DFT results

Q: What does r2SCAN + SOC + Boltzmann transport with a constant mean free path give for gamma-MoC (space group P-6m2) (r2SCAN structure) (remark: not checked against measurements)?
A: The transverse ordinary magnetoresistance Δρ/ρ0 (three-axis mean, B × mean free path = 100 T·nm) is 0.40 %, the transverse ordinary magnetoresistance Δρ/ρ0 (three-axis mean, B × mean free path = 1000 T·nm) is 25 %, the relative resistivity change from orbital motion in a longitudinal magnetic field, averaged over three axes at Bℓ = 100 T nm is 0.025 % and the relative resistivity change from orbital motion in a longitudinal magnetic field, averaged over three axes at Bℓ = 1000 T nm is 0.77 %.

Q: What does r2SCAN + Boltzmann transport with a constant mean free path give for C14 HfAl2 (space group P63/mmc) (r2SCAN structure) (remark: not checked against measurements)?
A: The transverse ordinary magnetoresistance Δρ/ρ0 (three-axis mean, B × mean free path = 100 T·nm) is 7.1 %, the transverse ordinary magnetoresistance Δρ/ρ0 (three-axis mean, B × mean free path = 1000 T·nm) is 160 %, the relative resistivity change from orbital motion in a longitudinal magnetic field, averaged over three axes at Bℓ = 100 T nm is 3.4 % and the relative resistivity change from orbital motion in a longitudinal magnetic field, averaged over three axes at Bℓ = 1000 T nm is 34 %.

Task: estimate the r2SCAN + Boltzmann transport with a constant mean free path result for hexagonal Be5Sc (space group P6/mmm, #191) (r2SCAN-optimized geometry) (remark: not checked against measurements).
Answer: transverse ordinary magnetoresistance Δρ/ρ0 (three-axis mean, B × mean free path = 100 T·nm) 1.6 %, transverse ordinary magnetoresistance Δρ/ρ0 (three-axis mean, B × mean free path = 1000 T·nm) 34 %, relative resistivity change from orbital motion in a longitudinal magnetic field, averaged over three axes at Bℓ = 100 T nm 0.64 % and relative resistivity change from orbital motion in a longitudinal magnetic field, averaged over three axes at Bℓ = 1000 T nm 14 %

Task: estimate the r2SCAN + SOC + Boltzmann transport with a constant mean free path result for trigonal Y2CH2 (space group P-3m1, #164) (r2SCAN-optimized geometry) (remark: not checked against measurements).
Answer: transverse ordinary magnetoresistance Δρ/ρ0 (three-axis mean, B × mean free path = 100 T·nm) 1.4 %, transverse ordinary magnetoresistance Δρ/ρ0 (three-axis mean, B × mean free path = 1000 T·nm) 97 %, relative resistivity change from orbital motion in a longitudinal magnetic field, averaged over three axes at Bℓ = 100 T nm 0.30 % and relative resistivity change from orbital motion in a longitudinal magnetic field, averaged over three axes at Bℓ = 1000 T nm 8.8 %

Q: What does HSE06 + Boltzmann transport with a constant mean free path give for hexagonal PSb3Zr5 (space group P63/mcm, #193) (r2SCAN-optimized geometry) (remark: not checked against measurements)?
A: The transverse ordinary magnetoresistance Δρ/ρ0 (three-axis mean, B × mean free path = 100 T·nm) is 3.3 %, the transverse ordinary magnetoresistance Δρ/ρ0 (three-axis mean, B × mean free path = 1000 T·nm) is 83 %, the relative resistivity change from orbital motion in a longitudinal magnetic field, averaged over three axes at Bℓ = 100 T nm is 2.0 % and the relative resistivity change from orbital motion in a longitudinal magnetic field, averaged over three axes at Bℓ = 1000 T nm is 32 %.

Task: estimate the PBEsol + Boltzmann transport with a constant mean free path result for cubic BaCd (space group Pm-3m, #221) (r2SCAN-optimized geometry) (remark: not checked against measurements).
Answer: transverse ordinary magnetoresistance Δρ/ρ0 (three-axis mean, B × mean free path = 100 T·nm) 0.41 %, transverse ordinary magnetoresistance Δρ/ρ0 (three-axis mean, B × mean free path = 1000 T·nm) 25 %, relative resistivity change from orbital motion in a longitudinal magnetic field, averaged over three axes at Bℓ = 100 T nm 0.061 % and relative resistivity change from orbital motion in a longitudinal magnetic field, averaged over three axes at Bℓ = 1000 T nm 2.5 %

Q: What does r2SCAN + Boltzmann transport with a constant mean free path give for tetragonal La3N6V2 (space group I4/mmm, #139) (r2SCAN-optimized geometry) (remark: not checked against measurements)?
A: The transverse ordinary magnetoresistance Δρ/ρ0 (three-axis mean, B × mean free path = 100 T·nm) is 1.3 %, the transverse ordinary magnetoresistance Δρ/ρ0 (three-axis mean, B × mean free path = 1000 T·nm) is 38 %, the relative resistivity change from orbital motion in a longitudinal magnetic field, averaged over three axes at Bℓ = 100 T nm is 0.54 % and the relative resistivity change from orbital motion in a longitudinal magnetic field, averaged over three axes at Bℓ = 1000 T nm is 9.3 %.

Q: What does r2SCAN + Boltzmann transport with a constant mean free path give for hcp Ca (space group P63/mmc) (r2SCAN structure) (remark: not checked against measurements)?
A: The transverse ordinary magnetoresistance Δρ/ρ0 (three-axis mean, B × mean free path = 100 T·nm) is 3.3 %, the transverse ordinary magnetoresistance Δρ/ρ0 (three-axis mean, B × mean free path = 1000 T·nm) is 80 %, the relative resistivity change from orbital motion in a longitudinal magnetic field, averaged over three axes at Bℓ = 100 T nm is 1.6 % and the relative resistivity change from orbital motion in a longitudinal magnetic field, averaged over three axes at Bℓ = 1000 T nm is 35 %.

Task: estimate the LAK + Boltzmann transport with a constant mean free path result for orthorhombic MgPd2 (space group Pnma, #62) (at the r2SCAN equilibrium geometry, lattice constants ordered b < a < c) (remark: not checked against measurements).
Answer: transverse ordinary magnetoresistance Δρ/ρ0 (three-axis mean, B × mean free path = 100 T·nm) 2.7 %, transverse ordinary magnetoresistance Δρ/ρ0 (three-axis mean, B × mean free path = 1000 T·nm) 53 %, relative resistivity change from orbital motion in a longitudinal magnetic field, averaged over three axes at Bℓ = 100 T nm 1.1 % and relative resistivity change from orbital motion in a longitudinal magnetic field, averaged over three axes at Bℓ = 1000 T nm 15 %

Q: What does PBEsol + Boltzmann transport with a constant mean free path give for trigonal Al3Pt2 (space group P-3m1, #164) (r2SCAN-optimized geometry) (remark: not checked against measurements)?
A: The transverse ordinary magnetoresistance Δρ/ρ0 (three-axis mean, B × mean free path = 100 T·nm) is 0.57 %, the transverse ordinary magnetoresistance Δρ/ρ0 (three-axis mean, B × mean free path = 1000 T·nm) is 18 %, the relative resistivity change from orbital motion in a longitudinal magnetic field, averaged over three axes at Bℓ = 100 T nm is 0.24 % and the relative resistivity change from orbital motion in a longitudinal magnetic field, averaged over three axes at Bℓ = 1000 T nm is 6.1 %.

Q: What does r2SCAN + SOC + Boltzmann transport with a constant mean free path give for K4Au7Ge2 (space group R-3m) (r2SCAN structure) (remark: not checked against measurements)?
A: The transverse ordinary magnetoresistance Δρ/ρ0 (three-axis mean, B × mean free path = 100 T·nm) is 1.3 %, the transverse ordinary magnetoresistance Δρ/ρ0 (three-axis mean, B × mean free path = 1000 T·nm) is 34 %, the relative resistivity change from orbital motion in a longitudinal magnetic field, averaged over three axes at Bℓ = 100 T nm is 0.85 % and the relative resistivity change from orbital motion in a longitudinal magnetic field, averaged over three axes at Bℓ = 1000 T nm is 28 %.

Q: What does LAK + Boltzmann transport with a constant mean free path give for Cu7Cd4As (space group Pnnm) (r2SCAN structure, axes c < a < b) (remark: not checked against measurements)?
A: The transverse ordinary magnetoresistance Δρ/ρ0 (three-axis mean, B × mean free path = 100 T·nm) is 5.8 %, the transverse ordinary magnetoresistance Δρ/ρ0 (three-axis mean, B × mean free path = 1000 T·nm) is 110 %, the relative resistivity change from orbital motion in a longitudinal magnetic field, averaged over three axes at Bℓ = 100 T nm is 2.9 % and the relative resistivity change from orbital motion in a longitudinal magnetic field, averaged over three axes at Bℓ = 1000 T nm is 38 %.

Task: estimate the HSE06 + Boltzmann transport with a constant mean free path result for hexagonal HfMo2 (space group P63/mmc, #194) (r2SCAN-optimized geometry) (remark: not checked against measurements).
Answer: transverse ordinary magnetoresistance Δρ/ρ0 (three-axis mean, B × mean free path = 100 T·nm) 2.3 %, transverse ordinary magnetoresistance Δρ/ρ0 (three-axis mean, B × mean free path = 1000 T·nm) 46 %, relative resistivity change from orbital motion in a longitudinal magnetic field, averaged over three axes at Bℓ = 100 T nm 0.65 % and relative resistivity change from orbital motion in a longitudinal magnetic field, averaged over three axes at Bℓ = 1000 T nm 7.0 %

Task: estimate the LAK + Boltzmann transport with a constant mean free path result for orthorhombic Au5InK3 (space group Imma, #74) (geometry optimized at the r²SCAN level, axis convention a < c < b) (remark: not checked against measurements).
Answer: transverse ordinary magnetoresistance Δρ/ρ0 (three-axis mean, B × mean free path = 100 T·nm) 4.1 %, transverse ordinary magnetoresistance Δρ/ρ0 (three-axis mean, B × mean free path = 1000 T·nm) 83 %, relative resistivity change from orbital motion in a longitudinal magnetic field, averaged over three axes at Bℓ = 100 T nm 2.5 % and relative resistivity change from orbital motion in a longitudinal magnetic field, averaged over three axes at Bℓ = 1000 T nm 33 %

Task: estimate the LAK + Boltzmann transport with a constant mean free path result for orthorhombic LaZn4 (space group Cmcm, #63) (crystal structure from r2SCAN, cell edges c, a, b in order of increasing length) (remark: not checked against measurements).
Answer: transverse ordinary magnetoresistance Δρ/ρ0 (three-axis mean, B × mean free path = 100 T·nm) 2.7 %, transverse ordinary magnetoresistance Δρ/ρ0 (three-axis mean, B × mean free path = 1000 T·nm) 52 %, relative resistivity change from orbital motion in a longitudinal magnetic field, averaged over three axes at Bℓ = 100 T nm 1.3 % and relative resistivity change from orbital motion in a longitudinal magnetic field, averaged over three axes at Bℓ = 1000 T nm 18 %

Task: estimate the r2SCAN + SOC + Boltzmann transport with a constant mean free path result for NbBe12 (space group I4/mmm) (r2SCAN structure) (remark: not checked against measurements).
Answer: transverse ordinary magnetoresistance Δρ/ρ0 (three-axis mean, B × mean free path = 100 T·nm) 2.3 %, transverse ordinary magnetoresistance Δρ/ρ0 (three-axis mean, B × mean free path = 1000 T·nm) 49 %, relative resistivity change from orbital motion in a longitudinal magnetic field, averaged over three axes at Bℓ = 100 T nm 1.1 % and relative resistivity change from orbital motion in a longitudinal magnetic field, averaged over three axes at Bℓ = 1000 T nm 24 %

Q: What does LAK + Boltzmann transport with a constant mean free path give for LuNi2 Laves phase (r2SCAN-optimized geometry) (remark: not checked against measurements)?
A: The transverse ordinary magnetoresistance Δρ/ρ0 (three-axis mean, B × mean free path = 100 T·nm) is 1.4 %, the transverse ordinary magnetoresistance Δρ/ρ0 (three-axis mean, B × mean free path = 1000 T·nm) is 54 %, the relative resistivity change from orbital motion in a longitudinal magnetic field, averaged over three axes at Bℓ = 100 T nm is 0.78 % and the relative resistivity change from orbital motion in a longitudinal magnetic field, averaged over three axes at Bℓ = 1000 T nm is 20 %.

Task: estimate the HSE06 + Boltzmann transport with a constant mean free path result for orthorhombic Lu3Os (space group Pnma, #62) (crystal structure from r2SCAN, cell edges c, a, b in order of increasing length) (remark: not checked against measurements).
Answer: transverse ordinary magnetoresistance Δρ/ρ0 (three-axis mean, B × mean free path = 100 T·nm) 3.9 %, transverse ordinary magnetoresistance Δρ/ρ0 (three-axis mean, B × mean free path = 1000 T·nm) 95 %, relative resistivity change from orbital motion in a longitudinal magnetic field, averaged over three axes at Bℓ = 100 T nm 2.1 % and relative resistivity change from orbital motion in a longitudinal magnetic field, averaged over three axes at Bℓ = 1000 T nm 43 %

Q: What does r2SCAN + Boltzmann transport with a constant mean free path give for BaAg2Sn2 (space group I4/mmm) (r2SCAN structure) (remark: not checked against measurements)?
A: The transverse ordinary magnetoresistance Δρ/ρ0 (three-axis mean, B × mean free path = 100 T·nm) is 0.85 %, the transverse ordinary magnetoresistance Δρ/ρ0 (three-axis mean, B × mean free path = 1000 T·nm) is 27 %, the relative resistivity change from orbital motion in a longitudinal magnetic field, averaged over three axes at Bℓ = 100 T nm is 0.27 % and the relative resistivity change from orbital motion in a longitudinal magnetic field, averaged over three axes at Bℓ = 1000 T nm is 9.1 %.

Q: What does LAK + Boltzmann transport with a constant mean free path give for La3MgBi5 (space group P63/mcm) (r2SCAN structure) (remark: not checked against measurements; without dispersion, so weakly bound layers or chains may lie too far apart)?
A: The transverse ordinary magnetoresistance Δρ/ρ0 (three-axis mean, B × mean free path = 100 T·nm) is 6.5 %, the transverse ordinary magnetoresistance Δρ/ρ0 (three-axis mean, B × mean free path = 1000 T·nm) is 97 %, the relative resistivity change from orbital motion in a longitudinal magnetic field, averaged over three axes at Bℓ = 100 T nm is 2.7 % and the relative resistivity change from orbital motion in a longitudinal magnetic field, averaged over three axes at Bℓ = 1000 T nm is 28 %.

Task: estimate the HSE06 + Boltzmann transport with a constant mean free path result for BaHg (space group Pm-3m) (r2SCAN structure) (remark: not checked against measurements).
Answer: transverse ordinary magnetoresistance Δρ/ρ0 (three-axis mean, B × mean free path = 100 T·nm) 0.39 %, transverse ordinary magnetoresistance Δρ/ρ0 (three-axis mean, B × mean free path = 1000 T·nm) 24 %, relative resistivity change from orbital motion in a longitudinal magnetic field, averaged over three axes at Bℓ = 100 T nm 0.057 % and relative resistivity change from orbital motion in a longitudinal magnetic field, averaged over three axes at Bℓ = 1000 T nm 2.3 %

Q: What does LAK + Boltzmann transport with a constant mean free path give for hexagonal Laves phase Os2Y (r2SCAN-optimized geometry) (remark: not checked against measurements)?
A: The transverse ordinary magnetoresistance Δρ/ρ0 (three-axis mean, B × mean free path = 100 T·nm) is 1.4 %, the transverse ordinary magnetoresistance Δρ/ρ0 (three-axis mean, B × mean free path = 1000 T·nm) is 47 %, the relative resistivity change from orbital motion in a longitudinal magnetic field, averaged over three axes at Bℓ = 100 T nm is 0.55 % and the relative resistivity change from orbital motion in a longitudinal magnetic field, averaged over three axes at Bℓ = 1000 T nm is 12 %.

Task: estimate the HSE06 + Boltzmann transport with a constant mean free path result for hexagonal CuLuSi (space group P63/mmc, #194) (r2SCAN-optimized geometry) (remark: not checked against measurements).
Answer: transverse ordinary magnetoresistance Δρ/ρ0 (three-axis mean, B × mean free path = 100 T·nm) 1.8 %, transverse ordinary magnetoresistance Δρ/ρ0 (three-axis mean, B × mean free path = 1000 T·nm) 64 %, relative resistivity change from orbital motion in a longitudinal magnetic field, averaged over three axes at Bℓ = 100 T nm 0.39 % and relative resistivity change from orbital motion in a longitudinal magnetic field, averaged over three axes at Bℓ = 1000 T nm 7.8 %

Q: What does r2SCAN + Boltzmann transport with a constant mean free path give for orthorhombic NiSbZr (space group Pnma, #62) (at the r2SCAN equilibrium geometry, lattice constants ordered b < a < c) (remark: not checked against measurements)?
A: The transverse ordinary magnetoresistance Δρ/ρ0 (three-axis mean, B × mean free path = 100 T·nm) is 1.4 %, the transverse ordinary magnetoresistance Δρ/ρ0 (three-axis mean, B × mean free path = 1000 T·nm) is 42 %, the relative resistivity change from orbital motion in a longitudinal magnetic field, averaged over three axes at Bℓ = 100 T nm is 0.83 % and the relative resistivity change from orbital motion in a longitudinal magnetic field, averaged over three axes at Bℓ = 1000 T nm is 23 %.

Task: estimate the HSE06 + Boltzmann transport with a constant mean free path result for Lu3Cu4Si4 (space group Immm) (r2SCAN structure, axes a < b < c) (remark: not checked against measurements).
Answer: transverse ordinary magnetoresistance Δρ/ρ0 (three-axis mean, B × mean free path = 100 T·nm) 1.4 %, transverse ordinary magnetoresistance Δρ/ρ0 (three-axis mean, B × mean free path = 1000 T·nm) 35 %, relative resistivity change from orbital motion in a longitudinal magnetic field, averaged over three axes at Bℓ = 100 T nm 0.44 % and relative resistivity change from orbital motion in a longitudinal magnetic field, averaged over three axes at Bℓ = 1000 T nm 7.2 %

Q: What does r2SCAN + SOC + Boltzmann transport with a constant mean free path give for hexagonal PSbZr2 (space group P63/mmc, #194) (r2SCAN-optimized geometry) (remark: not checked against measurements)?
A: The transverse ordinary magnetoresistance Δρ/ρ0 (three-axis mean, B × mean free path = 100 T·nm) is 5.1 %, the transverse ordinary magnetoresistance Δρ/ρ0 (three-axis mean, B × mean free path = 1000 T·nm) is 140 %, the relative resistivity change from orbital motion in a longitudinal magnetic field, averaged over three axes at Bℓ = 100 T nm is 2.3 % and the relative resistivity change from orbital motion in a longitudinal magnetic field, averaged over three axes at Bℓ = 1000 T nm is 28 %.

Q: What does HSE06 + Boltzmann transport with a constant mean free path give for Ni3Sn-type LaAl3 (space group P63/mmc) (r2SCAN structure) (remark: not checked against measurements)?
A: The transverse ordinary magnetoresistance Δρ/ρ0 (three-axis mean, B × mean free path = 100 T·nm) is 3.5 %, the transverse ordinary magnetoresistance Δρ/ρ0 (three-axis mean, B × mean free path = 1000 T·nm) is 75 %, the relative resistivity change from orbital motion in a longitudinal magnetic field, averaged over three axes at Bℓ = 100 T nm is 1.5 % and the relative resistivity change from orbital motion in a longitudinal magnetic field, averaged over three axes at Bℓ = 1000 T nm is 27 %.

Task: estimate the LAK + Boltzmann transport with a constant mean free path result for rhombohedral La2Zn17 (space group R-3m, #166) (r2SCAN-optimized geometry) (remark: not checked against measurements).
Answer: transverse ordinary magnetoresistance Δρ/ρ0 (three-axis mean, B × mean free path = 100 T·nm) 4.2 %, transverse ordinary magnetoresistance Δρ/ρ0 (three-axis mean, B × mean free path = 1000 T·nm) 100 %, relative resistivity change from orbital motion in a longitudinal magnetic field, averaged over three axes at Bℓ = 100 T nm 2.2 % and relative resistivity change from orbital motion in a longitudinal magnetic field, averaged over three axes at Bℓ = 1000 T nm 28 %

Task: estimate the r2SCAN + SOC + Boltzmann transport with a constant mean free path result for tetragonal Ru2Si2Y (space group I4/mmm, #139) (r2SCAN-optimized geometry) (remark: not checked against measurements).
Answer: transverse ordinary magnetoresistance Δρ/ρ0 (three-axis mean, B × mean free path = 100 T·nm) 0.35 %, transverse ordinary magnetoresistance Δρ/ρ0 (three-axis mean, B × mean free path = 1000 T·nm) 16 %, relative resistivity change from orbital motion in a longitudinal magnetic field, averaged over three axes at Bℓ = 100 T nm 0.13 % and relative resistivity change from orbital motion in a longitudinal magnetic field, averaged over three axes at Bℓ = 1000 T nm 6.3 %

Q: What does HSE06 + Boltzmann transport with a constant mean free path give for monoclinic CoZn13 (space group C2/m, #12) (structure relaxed with r2SCAN, axes chosen so that a > b > c) (remark: not checked against measurements)?
A: The transverse ordinary magnetoresistance Δρ/ρ0 (three-axis mean, B × mean free path = 100 T·nm) is 2.6 %, the transverse ordinary magnetoresistance Δρ/ρ0 (three-axis mean, B × mean free path = 1000 T·nm) is 50 %, the relative resistivity change from orbital motion in a longitudinal magnetic field, averaged over three axes at Bℓ = 100 T nm is 1.2 % and the relative resistivity change from orbital motion in a longitudinal magnetic field, averaged over three axes at Bℓ = 1000 T nm is 21 %.

Q: What does PBEsol + Boltzmann transport with a constant mean free path give for Heusler GaNi2V (r2SCAN-optimized geometry) (remark: not checked against measurements; the lattice has imaginary phonons at 295 K in one or more functionals)?
A: The transverse ordinary magnetoresistance Δρ/ρ0 (three-axis mean, B × mean free path = 100 T·nm) is 0.64 %, the transverse ordinary magnetoresistance Δρ/ρ0 (three-axis mean, B × mean free path = 1000 T·nm) is 36 %, the relative resistivity change from orbital motion in a longitudinal magnetic field, averaged over three axes at Bℓ = 100 T nm is 0.23 % and the relative resistivity change from orbital motion in a longitudinal magnetic field, averaged over three axes at Bℓ = 1000 T nm is 4.9 %.

Q: What does LAK + Boltzmann transport with a constant mean free path give for tetragonal NbRh (space group P4/mmm, #123) (r2SCAN-optimized geometry) (remark: not checked against measurements; the lattice has imaginary phonons at 295 K in one or more functionals)?
A: The transverse ordinary magnetoresistance Δρ/ρ0 (three-axis mean, B × mean free path = 100 T·nm) is 0.39 %, the transverse ordinary magnetoresistance Δρ/ρ0 (three-axis mean, B × mean free path = 1000 T·nm) is 13 %, the relative resistivity change from orbital motion in a longitudinal magnetic field, averaged over three axes at Bℓ = 100 T nm is 0.15 % and the relative resistivity change from orbital motion in a longitudinal magnetic field, averaged over three axes at Bℓ = 1000 T nm is 5.5 %.